DFT results

At the MS0 level, LiNi5 (R32) (remark: doubtful: it includes the strain energy of another functional's geometry) shows a ΔHf of 0.03 eV per atom.
At the BEEF-vdW level, MnZn4Sn (R3m) (remark: doubtful: it includes the strain energy of another functional's geometry) shows a ΔHf of 0.18 eV per atom.
According to RPA@r2SCAN, AgLaPt2Al2 (P-3m1) has a ΔHf of -0.87 eV per atom.
According to DFT-PBEsol, Ta2AlWN2 (P21/m) has a ΔHf of -0.76 eV per atom.